Simulation summary

double perovskite Ba2MgWO6 (Fm-3m)
functional: HSE
calculated E<sub>g</sub>^dir: 4.47 eV
calculated SOC-corrected band gap: 4.40 eV
mass per unit volume: 7.23 g/cm³
signed distance to the hull of all other phases (positive above): -44 meV atom⁻¹

yellow-phase CsSnI<sub>3</sub>
functional: HSE06+D3
calculated E<sub>g</sub>^dir: 2.71 eV
calculated SOC-corrected band gap: 2.47 eV
mass per unit volume: 5.04 g/cm³
signed distance to the hull of all other phases (positive above): -19 meV atom⁻¹

Mg7V9O16 (P-1)
functional: HSE
calculated E<sub>g</sub>^dir: 2.92 eV
mass per unit volume: 4.76 g/cm³

Cu<sub>2</sub>B<sub>2</sub>Se<sub>3</sub>S (C2)
functional: HSE
calculated E<sub>g</sub>^dir: 2.36 eV
calculated SOC-corrected band gap: 2.34 eV

Y2Mo3O12 (Pba2)
functional: HSE
calculated E<sub>g</sub>^dir: 5.04 eV

GdTiO<sub>3</sub> (Pnma)
functional: HSE
calculated E<sub>g</sub>^dir: 2.06 eV
mass per unit volume: 7.13 g/cm³
signed distance to the hull of all other phases (positive above): -22 meV atom⁻¹

Ga<sub>2</sub>Te<sub>3</sub> (Cc)
functional: HSE
calculated E<sub>g</sub>^dir: 1.51 eV
calculated SOC-corrected band gap: 1.14 eV
measured: Ga2Te3 (sphalerite type, F-43m): band gap = 1.1 eV

CaMg<sub>3</sub>O<sub>4</sub> (Cmmm)
functional: r²SCAN0
calculated E<sub>g</sub>^dir: 7.27 eV
mass per unit volume: 3.57 g/cm³
signed distance to the hull of all other phases (positive above): 106 meV atom⁻¹

NaTeF<sub>5</sub> (Pnma)
functional: HSE
calculated E<sub>g</sub>^dir: 6.92 eV
calculated SOC-corrected band gap: 6.81 eV

Mg<sub>2</sub>Ga<sub>2</sub>O<sub>5</sub> (Pbcm)
functional: HSE
calculated E<sub>g</sub>^dir: 4.30 eV

Rb<sub>3</sub>W<sub>2</sub>N<sub>5</sub> (I4<sub>1</sub>)
functional: r²SCAN
calculated E<sub>g</sub>^dir: 2.46 eV

LaTa<sub>3</sub>O<sub>9</sub> (P2<sub>1</sub>/m)
functional: HSE
calculated E<sub>g</sub>^dir: 5.30 eV
mass per unit volume: 7.12 g/cm³
signed distance to the hull of all other phases (positive above): 152 meV atom⁻¹